HSE06 predicts that MgSO4 [I41/amd] has a calculated E_g (direct) of 7.95 eV and a mass density of 3.23 g/cm3. In the lab, MgSO4 (phase not stated) shows a density of 2.96 g/cm³.

DD-r²SCANH with spin-orbit coupling gives Cs2AgAsCl6 [P4mm, no. 99] a smallest vertical gap relative to the band gap E_g, both from DD-r2SCANH of 0.00 eV.